First-principles data

- Cu5Ag4 (space group I4/mmm): BEEF-vdW density of electronic states g(E) within roughly 0.4 eV on either side of the Fermi level 0.273 states/eV per atom
- Ca3Ga4Al2 (space group C2/m, monoclinic), O_{i}[0] defect, supercell size: 27 atoms: LDA density of electronic states g(E) within roughly 0.4 eV on either side of the Fermi level 0.318 states/eV per atom
- Y6C2PS3 (space group C2/m, monoclinic), Si_{C} defect, substituted fraction x = 1/6: TASK density of electronic states g(E) within roughly 0.4 eV on either side of the Fermi level 0.153 states/eV per atom
- VCoPtPd (space group I-4m2, tetragonal), Vac_{Co}[0] defect, supercell size: 32 atoms: r²SCAN (remark: doubtful) density of electronic states g(E) within roughly 0.4 eV on either side of the Fermi level 0.711 states/eV per atom, DOS spin polarization near E_F -54.24 %, total spin magnetic moment of the cell 0.205 μB, largest on-site spin moment 1.937 μB